Computed values

Task: estimate the r2SCAN result for TaC on top of BAs(001).
Answer: areal energy density of the interface 2.00 J m-2

Task: estimate the r2SCAN result for Cd on InAlAs2(001).
Answer: areal energy density of the interface 0.557 J m-2

Q: What does r2SCAN give for Ag/Nb?
A: The excess energy per unit interface area is 0.723 J m-2 and the ideal work of adhesion is 2.40 J m-2.

Q: What does r2SCAN give for PtGe on top of AlGaSb2(110)?
A: The areal energy density of the interface is 0.177 J m-2.

Task: estimate the r2SCAN result for HfGe on top of Si(111).
Answer: areal energy density of the interface 0.678 J m-2

Q: What does r2SCAN give for Sc3Si5 on In2AsP(110)?
A: The areal energy density of the interface is 0.153 J m-2.

Task: estimate the r2SCAN result for W on top of CdS(10-10).
Answer: areal energy density of the interface 1.46 J m-2

Task: estimate the r2SCAN result for Tl on top of InAlP2(110).
Answer: areal energy density of the interface 0.703 J m-2

Q: What does r2SCAN give for Li on Si(111)?
A: The areal energy density of the interface is -0.518 J m-2.

Q: What does r2SCAN give for Y3Si5 on Si(110)?
A: The areal energy density of the interface is 0.944 J m-2.

Q: What does r2SCAN give for WGe2 on top of AlAs(110)?
A: The areal energy density of the interface is 1.16 J m-2.

Task: estimate the r2SCAN result for Cd on top of Si(110).
Answer: areal energy density of the interface 0.808 J m-2

Q: What does r2SCAN give for Sm on AlSb(001)?
A: The areal energy density of the interface is -2.56 J m-2.

Task: estimate the r2SCAN result for Ti on top of CdZnTe2(001).
Answer: areal energy density of the interface 0.135 J m-2

Task: estimate the r2SCAN result for Ti on Si(110).
Answer: areal energy density of the interface -1.31 J m-2

Q: What does r2SCAN give for TaC on top of BP(110)?
A: The areal energy density of the interface is 1.26 J m-2.